Relaxed structures from a DFT study of an adlayer of acac on Al/Ru-terminated RuAl(110)

They can include metastable forms and reference structures, such as a clean host or a free molecule. Learned potentials proposed many of the starting structures, and made any amorphous part.

A slab (56 Al, 40 C, 56 H, 16 O and 56 Ru atoms), relaxed in rev-vdW-DF2 with the first 56 atoms held:
224
Lattice="14.6617 0 0 -4.8872 12.0953 0 0 0 27.5" pbc="T T F"
Al 3.665 0 6
Al 10.996 0 6
Ru 1.222 0.864 6
Ru 8.553 0.864 6
Al 6.109 1.728 6
Al 13.44 1.728 6
Ru 3.665 2.592 6
Ru 10.996 2.592 6
Al 1.222 3.456 6
Al 8.553 3.456 6
Ru -1.222 4.32 6
Ru 6.109 4.32 6
Al 3.665 5.184 6
Al 10.996 5.184 6
Ru 1.222 6.048 6
Ru 8.553 6.048 6
Al -1.222 6.912 6
Al 6.109 6.912 6
Ru 3.665 7.776 6
Ru 10.996 7.776 6
Al 1.222 8.639 6
Al 8.553 8.639 6
Ru -1.222 9.503 6
Ru 6.109 9.503 6
Al -3.665 10.367 6
Al 3.665 10.367 6
Ru 1.222 11.231 6
Ru 8.553 11.231 6
Al 0 0 8.116
Al 7.331 0 8.116
Ru 4.887 0.864 8.116
Ru 12.218 0.864 8.116
Al 2.444 1.728 8.116
Al 9.774 1.728 8.116
Ru 0 2.592 8.116
Ru 7.331 2.592 8.116
Al 4.887 3.456 8.116
Al 12.218 3.456 8.116
Ru 2.444 4.32 8.116
Ru 9.774 4.32 8.116
Al 0 5.184 8.116
Al 7.331 5.184 8.116
Ru -2.444 6.048 8.116
Ru 4.887 6.048 8.116
Al 2.444 6.912 8.116
Al 9.774 6.912 8.116
Ru 0 7.776 8.116
Ru 7.331 7.776 8.116
Al -2.444 8.639 8.116
Al 4.887 8.639 8.116
Ru 2.444 9.503 8.116
Ru 9.774 9.503 8.116
Al 0 10.367 8.116
Al 7.331 10.367 8.116
Ru -2.444 11.231 8.116
Ru 4.887 11.231 8.116
Al -1.175 6.9 10.113
Al 1.263 8.671 10.128
Al 3.603 10.376 10.15
Al 10.986 0.073 10.161
Ru 1.177 0.841 10.231
Ru 8.484 0.822 10.233
Al 6.085 1.738 10.161
Al 13.386 1.718 10.222
Ru 3.651 2.583 10.205
Ru 10.986 2.645 10.206
Al 1.24 3.442 10.18
Al 8.537 3.465 10.212
Ru -1.207 4.332 10.194
Ru 6.128 4.336 10.187
Al 3.689 5.177 10.237
Al 10.971 5.207 10.202
Ru 1.293 6.038 10.213
Ru 8.555 6.059 10.248
Al 8.522 8.67 10.237
Al -3.707 10.387 10.217
Ru 1.198 11.249 10.239
Al 6.125 6.936 10.257
Ru 3.728 7.81 10.268
Ru 11.074 7.803 10.317
Ru -1.261 9.492 10.319
Ru 8.498 11.244 10.298
Al -1.25 12.08 10.279
Ru 6.032 9.55 10.409
Al 9.663 1.796 12.085
Al 4.904 3.477 12.147
Ru 0.192 7.752 12.136
Al 2.369 1.66 12.18
Ru -0.046 2.711 12.249
Al 0.149 5.205 12.221
Ru -2.192 6.026 12.162
Al 9.641 7.12 12.227
Ru 2.524 9.444 12.249
Ru 7.26 2.469 12.329
Al 12.236 3.473 12.321
Al 7.366 5.025 12.273
Ru 4.871 6.062 12.35
Al 2.521 6.89 12.275
Al 0.013 10.488 12.325
Ru 4.984 11.139 12.255
Al 14.584 0.099 12.363
Ru 4.968 0.922 12.383
Ru 12.073 0.938 12.381
Ru 9.768 4.338 12.377
Ru 9.82 9.54 12.408
Ru 2.483 4.183 12.465
Ru 7.166 7.739 12.486
Al 7.456 10.239 12.536
Ru -2.534 11.205 12.6
Al 2.527 11.966 12.729
Al -2.29 8.545 12.882
Al 4.866 8.746 13.315
O 10.337 5.992 13.508
O -0.526 9.148 13.579
O 2.74 2.346 13.842
O 6.323 5.327 13.819
C 10.502 1.114 13.918
O 11.236 3.425 13.91
H 1.912 9.927 13.913
O 7.217 11.515 13.899
O 3.227 6.435 13.967
C 3.736 1.339 14.08
H 9.469 1.474 14.13
C 9.174 5.542 14.125
C 8.22 6.722 14.128
O -2.127 7.055 14.101
C 11.519 2.102 14.249
C 1.423 4.831 14.246
C 0.406 8.314 14.206
O -2.844 9.741 14.244
C 5.825 11.756 14.186
O 0.009 0.281 14.292
H 0.735 5.707 14.309
C 2.975 0.105 14.436
O 7.476 2.701 14.425
O 0.056 2.909 14.365
C 2.826 5.169 14.357
C 6.834 6.508 14.36
C 9.334 10.057 14.439
C 1.681 8.985 14.542
C 10.529 9.213 14.468
H 2.493 8.275 14.642
O 2.597 11.932 14.632
H 1.989 0.4 14.816
H 5.19 2.739 14.812
H 8.612 7.48 14.813
H 8.524 9.519 14.95
C 0.811 3.698 14.971
C 9.429 11.396 14.994
H 5.593 1.031 15.096
C 4.785 1.762 15.067
C -1.325 6.827 15.144
H 4.726 4.632 15.156
C -0.116 7.435 15.232
O 4.563 8.698 15.231
O -0.067 10.971 15.319
H 10.7 7.2 15.371
C -1.225 11.356 15.449
H 9.237 3.878 15.548
C 3.676 4.609 15.452
C 9.453 4.946 15.495
H 1.575 9.541 15.48
C 12.189 2.019 15.585
H 13.09 2.633 15.62
H 12.609 4.876 15.601
C 5.536 11.254 15.565
C 7.468 2.567 15.68
H 3.382 3.592 15.695
H 10.518 5.056 15.704
C 6.38 6.811 15.746
C 10.577 8.244 15.654
H 4.512 10.929 15.681
H 12.447 0.992 15.828
H 6.188 10.4 15.755
C 7.636 0.133 15.882
H 5.333 6.561 15.906
H 6.58 4.49 15.969
H 6.601 7.851 15.978
H 4.344 1.808 16.087
C -1.768 5.798 16.136
H 2.726 7.09 16.078
H 0.528 7.214 16.084
H -3.195 8.518 16.244
H 11.464 2.386 16.337
H 8.883 5.472 16.274
H 9.693 8.356 16.298
H 5.745 12.037 16.315
C 7.858 1.406 16.379
H 3.565 5.225 16.358
C 0.951 3.504 16.459
H 6.985 6.222 16.453
C 4.346 8.487 16.494
C 9.249 11.575 16.471
H 1.622 2.647 16.639
C 6.863 3.629 16.564
H 2.931 10.213 16.635
H -2.958 10.829 16.634
H 12.016 6.131 16.71
H 8.19 11.447 16.733
H -0.16 0.464 16.789
H -0.962 5.578 16.848
C -1.921 11.141 16.774
H -0.026 3.247 16.895
C 3.11 7.681 16.909
C 2.52 11.174 16.934
H 1.368 4.385 16.962
H 9.751 10.768 17.023
H 5.969 3.221 17.06
O 7.377 9.327 17.074
H 1.434 11.058 17.078
H 2.95 0.001 17.329
H 2.305 8.341 17.27
H 7.566 3.924 17.357
H -1.376 10.392 17.363
H 7.916 1.5 17.464
C 5.077 8.907 17.619
H 3.375 7.012 17.739
C 6.425 9.317 17.885
H 2.986 11.467 17.883
H 4.51 8.745 18.539
C 6.732 9.735 19.318
H 6.954 10.815 19.32
H 7.64 9.22 19.662
H 5.911 9.549 20.021

A slab (56 Al and 56 Ru atoms), relaxed in rev-vdW-DF2 with the first 56 atoms held:
112
Lattice="14.6617 0 0 -4.8872 12.0953 0 0 0 27.5" pbc="T T F"
Al 3.665 0 6
Al 10.996 0 6
Ru 1.222 0.864 6
Ru 8.553 0.864 6
Al 6.109 1.728 6
Al 13.44 1.728 6
Ru 3.665 2.592 6
Ru 10.996 2.592 6
Al 1.222 3.456 6
Al 8.553 3.456 6
Ru -1.222 4.32 6
Ru 6.109 4.32 6
Al 3.665 5.184 6
Al 10.996 5.184 6
Ru 1.222 6.048 6
Ru 8.553 6.048 6
Al -1.222 6.912 6
Al 6.109 6.912 6
Ru 3.665 7.776 6
Ru 10.996 7.776 6
Al 1.222 8.639 6
Al 8.553 8.639 6
Ru -1.222 9.503 6
Ru 6.109 9.503 6
Al -3.665 10.367 6
Al 3.665 10.367 6
Ru 1.222 11.231 6
Ru 8.553 11.231 6
Al 0 0 8.116
Al 7.331 0 8.116
Ru 4.887 0.864 8.116
Ru 12.218 0.864 8.116
Al 2.444 1.728 8.116
Al 9.774 1.728 8.116
Ru 0 2.592 8.116
Ru 7.331 2.592 8.116
Al 4.887 3.456 8.116
Al 12.218 3.456 8.116
Ru 2.444 4.32 8.116
Ru 9.774 4.32 8.116
Al 0 5.184 8.116
Al 7.331 5.184 8.116
Ru -2.444 6.048 8.116
Ru 4.887 6.048 8.116
Al 2.444 6.912 8.116
Al 9.774 6.912 8.116
Ru 0 7.776 8.116
Ru 7.331 7.776 8.116
Al -2.444 8.639 8.116
Al 4.887 8.639 8.116
Ru 2.444 9.503 8.116
Ru 9.774 9.503 8.116
Al 0 10.367 8.116
Al 7.331 10.367 8.116
Ru -2.444 11.231 8.116
Ru 4.887 11.231 8.116
Ru 1.223 0.862 10.212
Ru 8.554 0.862 10.212
Al 6.11 1.726 10.209
Al 13.441 1.726 10.209
Ru 3.667 2.59 10.212
Ru 10.998 2.59 10.211
Al 1.223 3.454 10.209
Al 8.554 3.454 10.209
Ru -1.221 4.318 10.211
Ru 6.11 4.318 10.212
Al 3.667 5.182 10.209
Al 10.997 5.182 10.209
Ru 1.223 6.046 10.212
Ru 8.554 6.046 10.212
Al -1.22 6.91 10.21
Al 6.11 6.91 10.21
Ru 3.667 7.774 10.212
Ru 10.997 7.774 10.211
Al 1.223 8.637 10.21
Al 8.554 8.638 10.209
Ru -1.221 9.502 10.212
Ru 6.11 9.502 10.212
Al -3.664 10.366 10.209
Al 3.667 10.366 10.209
Ru 1.223 11.229 10.212
Ru 8.554 11.23 10.212
Al -1.221 12.094 10.209
Al 6.11 12.094 10.209
Al 0 -0.001 12.336
Al 7.33 -0.001 12.336
Ru 4.887 0.862 12.306
Ru 12.218 0.865 12.306
Al 2.443 1.728 12.337
Al 9.775 1.726 12.336
Ru -0.001 2.591 12.306
Ru 7.332 2.591 12.306
Al 4.888 3.454 12.336
Al 12.218 3.455 12.336
Ru 2.445 4.32 12.306
Ru 9.775 4.317 12.306
Al 0.002 5.182 12.336
Al 7.331 5.183 12.337
Ru -2.442 6.047 12.306
Ru 4.888 6.046 12.306
Al 2.444 6.911 12.336
Al 9.777 6.909 12.337
Ru 0 7.773 12.307
Ru 7.334 7.774 12.306
Al -2.443 8.639 12.336
Al 4.89 8.638 12.336
Ru 2.445 9.503 12.306
Ru 9.775 9.502 12.306
Al 0.001 10.365 12.336
Al 7.331 10.367 12.336
Ru -2.443 11.231 12.305
Ru 4.887 11.23 12.306
